First-principles data

Formula & Symmetry & Theory & Result \\
\hline
W$_2$Ta & I4/mmm & PBEsol & theoretical density 18.69 g/cc; average distance from each atom to its closest neighbor 2.744 angstrom; a-axis length 3.184 angstrom; unit-cell parameter c 9.618 angstrom; average nearest-neighbor distance at the 8-coordinate Ta site 2.784 angstrom \\
ZnSnO3 & C2/m & PBEsol & electron effective mass m* 0.17 m_0 \\
Cu$_2$PbGeO$_4$ & P$\bar{3}$m1 & HSE03 & calculated VBM–CBM gap 0.00 eV \\
NbZrMo$_2$Si$_8$ & Amm2 & PBEsol & electronic density of states near the Fermi level (within about 0.4 eV) 0.414 states/eV per atom \\